First-principles data

We ran r2SCAN meta-GGA on the (110) surface of WRu2Zn (P4/mmm) (6.5 Å film) and found that its density of states within about 0.2 eV of the Fermi level is 0.885 states/eV per atom.

When the (110) face of intermetallic NbV4W5 (P4/mmm) (4.4 Å thick film) is calculated with DFT-LDA, the density of states within about 0.2 eV of the Fermi level is 1.409 states/eV per atom.

We ran r2SCAN meta-GGA on the (10-10) face of scandium telluride Sc8Te (P-62m) (7.2 Å thick film) and found that its density of states within about 0.2 eV of the Fermi level is 1.413 states/eV per atom.

We ran DFT (PBEsol) on the (101) face of gold zinc germanide Au5Zn4Ge (P4/mmm) (12.5 Å thick film) and found that its density of states within about 0.2 eV of the Fermi level is 0.261 states/eV per atom.

When Zr2Co2Al (P4/mbm) is calculated with DFT-LDA, the density of states within about 0.2 eV of the Fermi level is 0.967 states/eV per atom.

We ran r2SCAN meta-GGA on the (10-10) face of intermetallic BaMgAu (P-62m) (14.0 Å thick film) and found that its density of states within about 0.2 eV of the Fermi level is 0.725 states/eV per atom.

We ran vdW-DF on a (110) film of GaSnBi (about 12 Å thick, with Zn for the outermost Ga) (remark: doubtful) and found that its density of states within about 0.2 eV of the Fermi level is 0.553 states/eV per atom.

We ran DFT (PBEsol) on the (100) face of intermetallic BaCuSn (P4/nmm) (7.0 Å thick film) (remark: doubtful) and found that its density of states within about 0.2 eV of the Fermi level is 0.942 states/eV per atom.

When the (11-20) surface of MgSc4AgZn2 (R-3m) (9.6 Å film) is calculated with DFT (PBEsol), the density of states within about 0.2 eV of the Fermi level is 1.118 states/eV per atom.

We ran r2SCAN meta-GGA on the (001) face of titanium zinc antimonide Ti8ZnSb2 (C2/m) (19.1 Å thick film) and found that its density of states within about 0.2 eV of the Fermi level is 1.171 states/eV per atom.

We ran HSE06 hybrid DFT on the (10-10) face of hcp Ba (3.8 Å thick film) and found that its density of states within about 0.2 eV of the Fermi level is 2.111 states/eV per atom.

When Al5Si (P-62m) is calculated with OFR2, the density of states within about 0.2 eV of the Fermi level is 0.448 states/eV per atom.

We ran HSE06 hybrid DFT on the (0001) face of chromium nitride Cr3N2 (R-3c) (4.7 Å thick film) and found that its density of states within about 0.2 eV of the Fermi level is 0.513 states/eV per atom.

When intermetallic Ti3Au5 (P4/mmm) is calculated with HISS, the density of states within about 0.2 eV of the Fermi level is 0.264 states/eV per atom, the spin polarisation near the Fermi level is -0.27 % and the largest spin moment on one atom is 1.198 μB.

We ran optB88-vdW on Sr3Mg2Al4 (C2/m) and found that its density of states within about 0.2 eV of the Fermi level is 0.544 states/eV per atom.

We ran r2SCAN meta-GGA on the (0001) face of francium arsenide Fr3As (P6_3/mmc) (17.0 Å thick film) and found that its density of states within about 0.2 eV of the Fermi level is 0.683 states/eV per atom.

We ran r2SCAN meta-GGA on the calcium scandium selenide CaScSe2 (R-3m) and found that its density of states within about 0.2 eV of the Fermi level is 0.487 states/eV per atom and its mean Fermi velocity is 4.637 10⁵ m/s.

When intermetallic Ta4W (I4/m) is calculated with HSE06 hybrid DFT, the density of states within about 0.2 eV of the Fermi level is 0.820 states/eV per atom.

When the (010) face of nickel molybdenum germanide Ni2MoGe3 (Pmc2_1) (8.8 Å thick film) is calculated with r2SCAN meta-GGA, the density of states within about 0.2 eV of the Fermi level is 0.697 states/eV per atom.

We ran HISS+SOC on the (110) face of copper gallium germanide CuGaGe (F-43m) (8.2 Å thick film) and found that its density of states within about 0.2 eV of the Fermi level is 0.220 states/eV per atom.

When the (110) surface of Pt2Ni3Al5 (P4/mmm) (6.3 Å film) is calculated with HISS, the density of states within about 0.2 eV of the Fermi level is 0.294 states/eV per atom.

We ran r²SCAN+SOC on D019 Ti3Sn and found that its density of states within about 0.2 eV of the Fermi level is 1.028 states/eV per atom.

We ran DFT (PBEsol) on the (010) face of intermetallic BaIn (Cmcm) (18.7 Å thick film) (remark: doubtful) and found that its density of states within about 0.2 eV of the Fermi level is 0.491 states/eV per atom.

We ran r2SCAN meta-GGA on Ir5Pt (P4/mmm) and found that its density of states within about 0.2 eV of the Fermi level is 0.977 states/eV per atom.